ωB97X-D3(BJ) gives the protolytic elimination of HF from Pt(CH₃O)F₅ + CH₃OH to form Pt(CH₃O)₂F₄ in the gas phase a length of the reacting H–O bond in the second reactant of 0.96 angstrom and a Mayer bond order in reactant 2 of the H–O bond involved in the reaction of 0.98.

ωB97X-D3(BJ) predicts that the transition state of the gas-phase protolysis Rh(C2H4)2(acac) + PH3 → Rh(C2H4)2(PH2) + Hacac (singlet path; Hacac: acetylacetone (enol), acac: acetylacetonate) has a length of the forming H–O bond of 1.26 angstrom and a H–O Mayer bond order (forming bond) of 0.38.